DFT results

- AlTaGe (P4/nmm), on the lattice of MgTaGe: DFT-r2SCAN average DOS within approximately ±0.2 eV of the Fermi level 0.456 states/eV per atom, polarization-averaged intraband plasma energy 4.810 eV, ħω_p,ab 5.374 eV, Drude ħω_p (c-axis component) 3.413 eV, orientation-averaged ρλ product 13.86 10⁻¹⁶ Ω m², basal-plane resistivity scaling figure of merit (ρ_0λ) 11.43 10⁻¹⁶ Ω m²
- CdAuAgSiS₄ (I-4, #82): r2SCAN+SOC effective mass of electrons 0.18 m_0
- SnGaIn₄Sc₆ (I4/mmm, #139): TM average DOS within approximately ±0.4 eV of the Fermi level 0.898 states/eV per atom
- GaInSc₂LuN₅ (Imm2, #44): SevenNet-0+D3(BJ) (machine-learned potential) atomic volume 11.6 Å³ per atom
- Ti₂HfTe₆ (P-31m, #162), -1% biaxial strain parallel to (0001): r2SCAN+D3(BJ) atomic volume 27.9 Å³ per atom
- SnSiC₃ (R-3m, #166): DFT (LDA) average DOS within approximately ±0.2 eV of the Fermi level 0.114 states/eV per atom
- BiTeF (R-3m): PET-MAD-S 1.6 (machine-learned potential) bulk modulus K 55 GPa
- rhombohedral BiAlO3 (R3c), +2.25% shear strain between [1-100] and [11-20]: DFT-PBEsol computed smallest direct gap 2.816 eV
- Th₂NAsO (P3m1, #156), +0.5% biaxial strain parallel to (0001): SCAN+rVV10 atomic volume 19.8 Å³ per atom
- Sn₂Cu₂Pd (P-6m2, #187): DFT (LDA) bulk modulus K 120 GPa
- W₂Ta (Cmcm, #63), using the TaNb₂ cell parameters: DFT-PBEsol frequency of the lowest Γ-point optical mode (negative values denote imaginary frequencies) 108.7 cm-1
- Al₂Cu₃Ag₂ (C2/m, #12), -3% uniaxial strain parallel to [001]: vdW-DF average DOS within approximately ±0.2 eV of the Fermi level 0.270 states/eV per atom, E(ε) − E(0) 1.003 meV/atom, uniaxial stress (+ tensile, − compressive) -0.511 GPa
- Sn₂Pd (Fm-3m, #225), [001] axis strained by +3%, remaining dimensions unchanged: DFT-HSE06 computed electronic band gap 0.00 eV [experiment: unstrained Sn2Pd (phase not stated): band gap 0 eV (a metal, no gap)]
- La₃Na₃S₃Te₂Se (Cm, #8): DFT-r2SCAN formation energy per atom -1.95 eV/atom
- In2GaAl3As6 (C222), on the lattice of In2GaAl3Sb6: SOGGA11-X computed smallest direct gap 1.115 eV
- AlGaCuTi (Pmmm, #47): SCAN (remark: doubtful: it includes the strain energy of another functional's geometry) formation energy per atom -0.46 eV/atom